First-principles data

Rb₂AlGaS₄ in C2
functional: GGA-PBEsol
remark: doubtful: the cell may not be fully relaxed
average electron effective mass: 0.39 m_e

HfMo₂S₈ in P-3m1
functional: r2SCAN+D3(BJ)
average electron effective mass: 0.74 m_e

SrCaPb₄O₁₀ in P1
functional: GGA-PBEsol
average electron effective mass: 0.33 m_e

MgBeCd4S6 in Cm, on the lattice of MgBeHg4S6
functional: r²SCAN
average electron effective mass: 0.22 m_e

In₇NP₆ in I-4m2
functional: HLE17
average electron effective mass: 0.06 m_e

carbon disulfide (CS₂) in Pnma
functional: MVS
remark: doubtful
average electron effective mass: 1.51 m_e

SnTiO₃ in Amm2, same cell size and shape as GeTiO₃
functional: MS2
average electron effective mass: 0.87 m_e

CsRhS₂ in R3m
functional: PBEsol+SOC
average electron effective mass: 0.48 m_e